DFT results

HISS gives a F-for-N substitution in wurtzite gallium nitride (space group P6_3mc) (net magnetization 1 μB (q = +1), 0 μB (q = 0)) (remark: one charge is never the lowest (negative U); this method missed its lab check) an ε(0/+1) − E_v of 2.97 eV and an E_c − ε(0/+1) of 1.09 eV.

r²SCAN with HSE06 band edges gives interstitial As in orthorhombic tantalum(V) nitride (remark: a lower state may be missing) an ε(+1/+3) − E_v of 1.67 eV, an E_c − ε(+1/+3) of 0.60 eV, an ε(-1/+1) − E_v of 2.06 eV and an E_c − ε(-1/+1) of 0.21 eV.

HSE06 hybrid DFT predicts that the N_O defect in a-In-Ga-Zn-O with a cation ratio of In:Ga:Zn = 1:1:4 (O site originally coordinated by Ga (1.83 Å), Zn (1.98 Å) and In (2.05 Å)) (remark: a learned potential made the glass; not checked against measurements, and a related check on crystals missed; one site in one model) has an ε(-1/+1) − E_v of 1.75 eV.

DD-r²SCAN predicts that a Sn-for-Ga substitution paired with a missing O atom in IGZO (InGaZnO4) (space group P2/m) (ordered cations, ground-state configuration in each charge state) (remark: the pair may not be bound; its two charges lie on unlike sites or axes; not checked against measurements) has an ε(+1/+3) − E_v of 1.55 eV, a pressure coefficient of the (+3/+1) transition level relative to the valence band maximum of -49 meV/GPa and a pressure derivative of the (+3/+1) level depth below the conduction-band minimum of 72 meV/GPa.

HSE06 hybrid DFT predicts that Zn on Al's site in wurtzite AlN (space group P63mc) (in its lowest form at each charge) (remark: not checked against measurements) has an ε(-1/0) − E_v of 0.90 eV, a pressure coefficient of the (0/-1) transition level relative to the valence band maximum of 1 meV/GPa and a pressure derivative of the (0/-1) level depth below the conduction-band minimum of 43 meV/GPa. Experiment gives AlN (wurtzite, P63mc) a defect level above the valence band of 740 meV (film, for Zn, acceptor, photoluminescence).

HSE06 hybrid DFT predicts that interstitial Ta in ordered PbZr0.5Ti0.5O3 (space group R3m) (remark: a lower state may be missing; the guest may have taken a host atom's site; spin-orbit coupling matters here, and is left out; less sure for a partly filled d or f shell; the host's gap is unsure; this method missed its lab check) has an ε(+3/+4) − E_v of 3.18 eV and an E_c − ε(+3/+4) of 0.75 eV.

HISS gives a Rh-for-Si substitution in β-silicon nitride (space group P6_3/m) (N↑ − N↓ equivalent to 1 μB at q = -2 and 0 μB at q = -3, higher-lying local minimum at q = -2) (remark: one charge is never the lowest (negative U); the spin is unsure; this method missed its lab check) an ε(-3/-2) − E_v of 5.27 eV and an E_c − ε(-3/-2) of 1.35 eV.

dielectric-dependent range-separated hybrid r²SCAN gives Te-site Pd in free-standing 2H-MoTe2 single layer (remark: such values missed their lab check) an ε(-1/0) − E_v of 1.50 eV, an E_c − ε(-1/0) of 0.41 eV and a position of the 0/-1 defect transition level relative to E_vac of -3.90 eV.

r²SCAN+rVV10 + spin-orbit coupling gives Se_Zr in free-standing monolayer 1T-ZrSe2 (remark: one charge is never the lowest in HSE06 (negative U); such values missed their lab check) an ε(-1/0) − E_v of 1.06 eV, an E_c − ε(-1/0) of -0.37 eV, a position of the 0/-1 defect transition level relative to E_vac of -4.78 eV, an ε(-2/-1) − E_v of 0.80 eV, an E_c − ε(-2/-1) of -0.11 eV and a position of the -1/-2 defect transition level relative to E_vac of -5.03 eV.

dielectric-dependent range-separated hybrid r²SCAN predicts that the Cl adatom defect in free-standing monolayer MoS2 (2H phase) (remark: such values missed their lab check) has an ε(0/+1) − E_v of 0.76 eV, an E_c − ε(0/+1) of 2.00 eV, a position of the +1/0 defect transition level relative to E_vac of -5.90 eV, an ε(-1/0) − E_v of 1.71 eV, an E_c − ε(-1/0) of 1.04 eV and a position of the 0/-1 defect transition level relative to E_vac of -4.94 eV.

G₀W₀@r²SCAN + r²SCAN relaxation energies gives interstitial Ar in polar orthorhombic zirconia (remark: the carriers may be the host's own; a lower state may be missing; an unsure finite-size correction; a charge may not be stable; the host's gap may be too narrow; the carriers probably lie mostly on the host's atoms; the guest may have taken a host atom's site; not converged with the cell's size; not checked against measurements) an ε(+3/+4) − E_v of 0.76 eV.

HSE06 hybrid DFT predicts that interstitial C in alpha-germanium selenide (remark: a lower state may be missing; not converged with the cell's size; this method missed its lab check) has an ε(-2/0) − E_v of 0.56 eV and an E_c − ε(-2/0) of 0.80 eV.

HSE06 hybrid DFT predicts that S site substituted by OH in free-standing 2D 1T-ZrS2 (remark: depends on the cell's size; the carrier is lower when delocalised; such values missed their lab check) has an ε(-1/0) − E_v of 2.22 eV, an E_c − ε(-1/0) of -0.16 eV and a position of the 0/-1 defect transition level relative to E_vac of -4.89 eV.

DD-RSH-CAM gives interstitial N in diamond cubic silicon (space group Fd-3m) (remark: a lower state may be missing; this method missed its lab check) an ε(0/+1) − E_v of 0.49 eV, an E_c − ε(0/+1) of 0.60 eV, an ε(-1/0) − E_v of 0.88 eV and an E_c − ε(-1/0) of 0.21 eV. Measurements on Si (Fd-3m) find a defect level below the conduction band of 0.142 eV (for N, donor, implanted at 625 C, possibly interstitial N).

DD-RSH-CAM gives a Mg-for-Li substitution in ferroelectric lithium tantalate (space group R3c) (remark: this method missed its lab check) an ε(0/+1) − E_v of 6.17 eV and an E_c − ε(0/+1) of 0.45 eV.

DD-RSH-CAM predicts that interstitial Ta in rhombohedral antimony telluride (space group R-3m) (remark: an unsure finite-size correction; a lower state may be missing; spin-orbit coupling matters here, and is left out; a less sure level; less sure for a partly filled d or f shell; a charge may not be stable; this method missed its lab check) has an ε(+2/+3) − E_v of 0.09 eV and an E_c − ε(+2/+3) of 0.19 eV.